Computed values

formula; system; theory; remark; length of the new C-Zr bond in the product [Å]
fluorinated m-ZrO2(-111), F areal density 18.0 × 10¹⁴ cm⁻²; ligand transfer F* + In(CH3)3 → CH3* + InF(CH3)2, which hands CH3 to a top Zr atom (originally bonded to 5 F and 3 O), 1.33 nm² cell; r²SCAN+rVV10; "the starting site has a lower form; the surface is metastable, as it has a lower form"; 2.21